transition-state theory with Eckart tunneling on ωB97M-V//ωB97X-D3(BJ) gives the ligand redistribution SnCl4(g) + SiH(CH3)3(g) → SnHCl3(g) + SiCl(CH3)3(g) (remark: not checked against measurements) a log10 of the rate constant in cm³ molecule⁻¹ s⁻¹ (100 °C, high-pressure limit) of -30.0, a log10 of the rate constant in cm³ molecule⁻¹ s⁻¹ (200 °C, high-pressure limit) of -26.7, a log10 of the rate constant in cm³ molecule⁻¹ s⁻¹ (300 °C, high-pressure limit) of -24.5 and a log10 of the rate constant in cm³ molecule⁻¹ s⁻¹ (400 °C, high-pressure limit) of -23.0.
r2SCAN molecular dynamics predicts that the recoil ejection of SiH2F from the surface of Si(111), with one H on each top Si atom, then modified (added HF: 3.5 per nm²) (kick along the outward normal to the group SiH2F as a whole, which has 1 Si-Si bond to the surface and whose Si lies 0.64 Å below the highest atom, 1.15 nm² cell at 0 K) (remark: not checked against measurements) has an outward kinetic energy left to the SiH2F once it has escaped (estimated after a recoil of 4.737 eV) of 0.05 eV, an outward kinetic energy left to the SiH2F once it has escaped (estimated after a recoil of 4.842 eV) of 0.20 eV and an outward kinetic energy left to the SiH2F once it has escaped (estimated after a recoil of 5.613 eV) of 1.30 eV.
TASK predicts that an O vacancy near the interface of SiO2 on GaN(1-100) (1.5 Å into the amorphous SiO2 from interface 1, at a site bonded to 2 Si) (remark: one site in one model; shallow levels aren't counted; the defect moves or rebonds away from this site) has a stable charge with the Fermi level at the VBM of GaN of 2 e and a stable charge with the Fermi level at the CBM of GaN of 0.00 e.
r2SCAN+rVV10//rev-vdW-DF2 gives adsorbed SiH3SiHSiH3 on the Si-terminated (111) surface of C54-phase TiSi2 at a CH3CH(CH3)O precoverage of 4.4 nm⁻² (1.36 nm² cell) (remark: the same calculation in rev-vdW-DF2 missed its lab check on clean surfaces; the surface itself rearranges; an adsorbed state may be short-lived; the layer has a lower arrangement that the search missed; the search may have missed a lower arrangement of the layer) a formation energy (against SiH4(g) and H2(g)) of 1.15 eV and a change in adsorption energy from the clean surface (positive if weaker) of 1.82 eV.
r2SCAN ΔSCF on r2SCAN+rVV10 geometries gives a Cl atom (bonded to Si; one of 2 alike) of intact adsorbed SiCl2 on am-HfO2 with a surface OH concentration of 6.7 per nm² (coverage 0.84 per nm²) (remark: its lab check passed, but had no case like this; one small patch, and a learned potential made the glass; a bond of the surface opens) a core-level Cl 2p3/2 binding energy (from the vacuum level of the adsorbate-free surface, calibrated to one measured line) of 202.93 eV.
PBEsol ΔSCF on HSE06 geometries predicts that an O atom (bonded to 1 Al at 1.94 Å, 1 Ga at 2.10 Å and 2 Hf at 2.27 to 2.28 Å; bonded to the added Al; 0.9 Å into the amorphous InGa3Zn2O8 from the interface) at Al on Ga's site with added H (charge +1; 1.4 Å into the amorphous InGa3Zn2O8 from the interface) in a stack of non-crystalline HfO2 layer over a non-crystalline InGa3Zn2O8 underlayer (remark: atoms' shifts narrowly missed their lab check; one small model of the interface) has a core-level O 1s binding-energy shift (relative to the same atom without the defect) of 0.23 eV, an initial-state part of the O 1s shift (relative to the same atom without the defect) of 0.09 eV and a final-state (screening) part of the O 1s shift (relative to the same atom without the defect) of 0.14 eV.
r2SCAN molecular dynamics predicts that the recoil ejection of GeF from the surface of (100) germanium substrate, originally bare with buckled dimers in a p(2×2) pattern, that has taken up 12.5 × 10¹⁴ F atoms cm⁻² (kick along the outward normal to the group GeF as a whole, which has 2 Ge-Ge and 2 Ge-F bonds to the surface and whose Ge lies 1.73 Å below the highest atom, 1.28 nm² cell at 0 K) (remark: this method missed its lab check on differences between elements' cohesive energies; the threshold for a recoil of one of its atoms alone could be quite different) has a threshold recoil energy of 5.46 eV and a ratio of the threshold recoil energy to the frozen-atom removal energy of 1.06.
r2SCAN gives interstitial oxygen in amorphous indium gallium zinc oxide (In:Ga:Zn = 1:1:2) (charge -1, with O bonded to Zn at 1.96 Å, Zn at 1.97 Å, Zn at 2.09 Å, Zn at 2.43 Å) (remark: a learned potential made the glass) a Bader charge of that O of -1.15 e.
r2SCAN+rVV10 predicts that the band of the O-H stretch of hydrogen-bonded OH bonded to Si (the lower in wavenumber of 2 such; one mode per cell) at the reacting site after the step O-Ru(C5H5)(CO)2* + H2O → O-Ru(OH)(CO)2* + CpH (earlier: RuCpEt(CO)2 binds at O-H and loses Et as C2H6) on Q³ α-cristobalite SiO2(101) surface (4.9 SiOH nm⁻²) (1.6 nm² cell) (remark: such values missed their lab check in r2SCAN+rVV10; the product may have lower forms) has a harmonic wavenumber of 2713 cm-1 and a harmonic wavenumber with D in place of H of 1988 cm-1.
r2SCAN ΔSCF predicts that a Si atom (bonded to 3 O at 1.63 to 1.65 Å and 1 Si at 2.41 Å; 1.5 Å from the defect's centre; 3.0 Å into the amorphous SiO2 from the electrode's outer plane) at an O vacancy (3.9 Å into the amorphous SiO2 from the electrode's outer plane) in a stack of TaN(001)/a-SiO2/TaN(001) stack with 4.0 extra O atoms per nm² (remark: atoms' shifts narrowly missed their lab check; one small model of the interface; the oxide's binding energies are probably too high) has a core-level Si 2p binding energy (from the Fermi level, calibrated to one measured line) of 102.51 eV.
r2SCAN gives platinum dialuminide in Fm-3m, no. 225 (fluorite-type structure, under a constant hydrostatic pressure of 8 GPa, in tension along [100], other stresses relaxed, stress and strain counted from the hydrostatic state) (remark: past the first instability in r2SCAN) a distance between the Al-Al neighbours that the load stretches most (at 55% tensile strain) of 4.496 Å, a distance between the Al-Al neighbours that the load stretches most (at 57.5% tensile strain) of 4.568 Å, a distance between the Al-Al neighbours that the load stretches most (at 60% tensile strain) of 4.641 Å, a distance between the Al-Al neighbours that the load stretches most (at 62.5% tensile strain) of 4.713 Å and a distance between the Al-Al neighbours that the load stretches most (at 65% tensile strain) of 4.786 Å.
r2SCAN+rVV10 predicts that the reaction InCH3(g) + H* → InH(CH3)* (insertion in a surface bond) at a surface N atom on AlN(000-1) under H coverage (H on three top atoms in four, 1.00 nm² cell) has a change in the cell's outward dipole (at the transition state, from the surface before the step) of -0.06 e Å and a change in the cell's outward dipole (with the products adsorbed, from the surface before the step) of -0.27 e Å.
r2SCAN gives an O atom (bonded to 4 Zn; 1.80 Å from the defect) at interstitial H (charge -1; as a hydroxyl; nearest metals Zn at 2.5 Å, Zn at 2.5 Å, Zn at 2.6 Å, Zn at 2.7 Å and In at 2.9 Å) in a-InZnO (In:Zn = 1:5) (remark: such values missed their lab check; a learned potential made the glass; it may ionize in a larger cell; metals trap two of the electrons, and in HSE06 such forms are almost never as stable as charge +1; includes a lasting rearrangement of the glass) a quadrupole coupling C_Q of ¹⁷O of -2.22 MHz and a field-gradient asymmetry η of 0.42.
BEEF-vdW on rescaled rev-vdW-DF2 geometries gives Ir_Al in NiAl(100) (Al termination, depth 2.9 Å) (remark: the same calculation in rev-vdW-DF2 missed its lab check on pure metals; the clean slab may be magnetic) a substitution energy (Ir taken from solid Ir, Al returned to solid Al) of 0.74 eV.
HSE06+D3(BJ) gives a near-interface O vacancy complexed with 2 H atoms at a-HfO2/monolayer WS2 (1.1 Å into the amorphous HfO2 from interface 1) (remark: one site in one model) a net spin moment (charge state +2) of 0.00 μB.
LDA predicts that (C, O)-codoped wurtzite Al0.75Sc0.25N (4.17% and 4.17% of anion sites, respectively) (stress-free, one quasi-random Al36Sc12C2N44O2 cell, lowest unconstrained path found for polarization reversal in 48 formula units) (remark: not checked against measurements) has a switching barrier of 61.7 meV per formula unit.